gas-phase dissociative ionization e⁻ + InMe2(NH3) → InMe2⁺ + NH3 + 2 e⁻ by r2SCAN-D4//ωB97X-D3(BJ) (remark: not checked against measurements) => 0 K thermochemical threshold energy 6.43 eV
dissociative attachment of a free electron to SnH3Br (gas phase, products SnH3⁻ and Br) by PBE0-D3(BJ)//ωB97X-D3(BJ) (remark: not checked against measurements) => 0 K thermochemical threshold energy 1.56 eV
electron-induced dipolar dissociation of gaseous SeCl3 into Cl⁻ and SeCl2⁺ by ωB97M-V//ωB97X-D3(BJ) (remark: not checked against measurements) => 0 K thermochemical threshold energy 6.67 eV
ionizing collision of an electron with a free IrBr2 molecule producing IrBr + Br⁺ + 2e by ωB97M-V//ωB97X-D3(BJ) (remark: not checked against measurements; includes a large, rough spin-orbit shift) => 0 K thermochemical threshold energy 14.98 eV
gas-phase ion-pair formation e⁻ + AlMeCl → AlCl⁺ + CH3⁻ + e⁻ by ωB97M-V//ωB97X-D3(BJ) (remark: not checked against measurements) => 0 K thermochemical threshold energy 10.56 eV
electron-induced dipolar dissociation of gaseous HfHCl into Cl⁻ and HfH⁺ by B2GP-PLYP-D3(BJ)//ωB97X-D3(BJ) (remark: not checked against measurements) => 0 K thermochemical threshold energy 8.45 eV
the gas-phase ion-pair formation e⁻ + GaF3(NCMe) → GaF2(NCMe)⁺ + F⁻ + e⁻, NCMe: acetonitrile by ωB97M-V//ωB97X-D3(BJ) (remark: not checked against measurements) => 0 K thermochemical threshold energy 9.00 eV
gas-phase dissociative electron attachment e⁻ + Zr(vinyl)Cl3 → Zr(vinyl)Cl2 + Cl⁻ by ωB97M-V//ωB97X-D3(BJ) (remark: not checked against measurements) => 0 K thermochemical threshold energy 1.30 eV
gas-phase ion-pair formation e⁻ + GeMe2F2 → GeMe2F⁺ + F⁻ + e⁻ by B2GP-PLYP-D3(BJ)//ωB97X-D3(BJ) (remark: not checked against measurements) => 0 K thermochemical threshold energy 9.37 eV
gas-phase dissociative ionization e⁻ + MoCp2Cl → MoCp2⁺ + Cl + 2 e⁻ by B2GP-PLYP-D3(BJ)//ωB97X-D3(BJ) (remark: not checked against measurements) => 0 K thermochemical threshold energy 9.54 eV
gas-phase dissociative electron attachment e⁻ + MoMeCl → MoMe⁻ + Cl by r2SCAN-D4//ωB97X-D3(BJ) (remark: not checked against measurements) => 0 K thermochemical threshold energy 3.69 eV
gas-phase dissociative electron attachment e⁻ + Cu(acac)(C2H4) → Cu(C2H4)⁻ (as loosely held pieces) + acac, acac: acetylacetonato by PBE0-D3(BJ)//ωB97X-D3(BJ) (remark: not checked against measurements) => 0 K thermochemical threshold energy 3.68 eV
gas-phase dissociative electron attachment e⁻ + GeHMe → GeMe + H⁻ by CCSD(T)//ωB97X-D3(BJ) (remark: not checked against measurements) => 0 K thermochemical threshold energy 2.19 eV
the gas-phase ion-pair formation e⁻ + Nb(NMe2)2 → Nb(NMe2)⁺ + NMe2⁻ + e⁻ by r2SCAN-D4//ωB97X-D3(BJ) (remark: not checked against measurements) => 0 K thermochemical threshold energy 9.09 eV
dissociative attachment of a free electron to Ga(GeH3)Cl2 (gas phase, products Ga(GeH3)Cl⁻ and Cl) by CCSD(T)//ωB97X-D3(BJ) (remark: not checked against measurements) => 0 K thermochemical threshold energy 1.92 eV
the gas-phase dissociative electron attachment e⁻ + ScF3 → ScF2⁻ + F by B2GP-PLYP-D3(BJ)//ωB97X-D3(BJ) (remark: not checked against measurements) => 0 K thermochemical threshold energy 5.66 eV
the gas-phase dissociative ionization e⁻ + MnH(CO)3 → MnH(CO)2 + CO⁺ + 2 e⁻ by r2SCAN-D4//ωB97X-D3(BJ) (remark: not checked against measurements; a ground state's spin is unsure) => 0 K thermochemical threshold energy 15.46 eV
the gas-phase dissociative electron attachment e⁻ + InMe2I → InMe2⁻ + I by PBE0-D3(BJ)//ωB97X-D3(BJ) (remark: not checked against measurements) => 0 K thermochemical threshold energy 2.04 eV
fragmentation of an isolated IrO2(OH) molecule into IrO2⁻ and OH upon electron attachment by PBE0-D3(BJ)//ωB97X-D3(BJ) (remark: not checked against measurements) => 0 K thermochemical threshold energy 0.09 eV
electron-induced dipolar dissociation of gaseous TeS2 into S⁻ and TeS⁺ by B2GP-PLYP-D3(BJ)//ωB97X-D3(BJ) (remark: not checked against measurements) => 0 K thermochemical threshold energy 9.13 eV
the gas-phase ion-pair formation e⁻ + TiCl4(PH3) → TiCl4⁻ + PH3⁺ + e⁻ by ωB97M-V//ωB97X-D3(BJ) (remark: not checked against measurements) => 0 K thermochemical threshold energy 6.86 eV
reaction C2HF5(g) + e⁻ → CF3⁺(g) + CHF2(g) + 2e⁻, parent molecule: pentafluoroethane by CCSD(T)//ωB97X-D3(BJ) => 0 K thermochemical threshold energy 13.16 eV
fragmentation of an isolated AlH(NCO) molecule into AlH⁻ and NCO upon electron attachment by ωB97M-V//ωB97X-D3(BJ) (remark: not checked against measurements) => 0 K thermochemical threshold energy 3.59 eV
the gas-phase dissociative electron attachment e⁻ + GeHF2Cl → GeHF2 + Cl⁻ by r2SCAN-D4//ωB97X-D3(BJ) (remark: not checked against measurements) => 0 K thermochemical threshold energy 0.48 eV
the gas-phase ion-pair formation e⁻ + VF4 → VF3⁺ + F⁻ + e⁻ by r2SCAN-D4//ωB97X-D3(BJ) (remark: not checked against measurements; a structure keeps a stray imaginary mode) => 0 K thermochemical threshold energy 11.41 eV
gas-phase dissociative electron attachment e⁻ + TiEtCl2 → TiEtCl + Cl⁻ by ωB97M-V//ωB97X-D3(BJ) (remark: not checked against measurements) => 0 K thermochemical threshold energy 1.19 eV
the gas-phase dissociative ionization e⁻ + InMe(OEt) → InMe + OEt⁺ (rearranged) + 2 e⁻ by PBE0-D3(BJ)//ωB97X-D3(BJ) (remark: not checked against measurements) => 0 K thermochemical threshold energy 8.15 eV
fragmentation of an isolated CH2NH2 molecule into NH2⁻ and CH2 upon electron attachment, parent molecule: aminomethyl radical by B2GP-PLYP-D3(BJ)//ωB97X-D3(BJ) (remark: not checked against measurements) => 0 K thermochemical threshold energy 3.66 eV
gas-phase ion-pair formation e⁻ + IrCp(PH3) → IrCp⁻ + PH3⁺ + e⁻ by PBE0-D3(BJ)//ωB97X-D3(BJ) (remark: not checked against measurements) => 0 K thermochemical threshold energy 11.08 eV
gas-phase dissociative electron attachment e⁻ + GaEtCl2 → GaCl2⁻ + C2H5 by ωB97M-V//ωB97X-D3(BJ) (remark: not checked against measurements) => 0 K thermochemical threshold energy -0.09 eV
gas-phase dissociative electron attachment e⁻ + SiF(NMe2)3 → SiF(NMe2)2 + NMe2⁻ by B2GP-PLYP-D3(BJ)//ωB97X-D3(BJ) (remark: not checked against measurements) => 0 K thermochemical threshold energy 3.86 eV
the gas-phase dissociative ionization e⁻ + TaCl(NMe2) → Ta(NMe2) + Cl⁺ + 2 e⁻ by B2GP-PLYP-D3(BJ)//ωB97X-D3(BJ) (remark: not checked against measurements; a ground state's spin is unsure; spin-contaminated) => 0 K thermochemical threshold energy 17.93 eV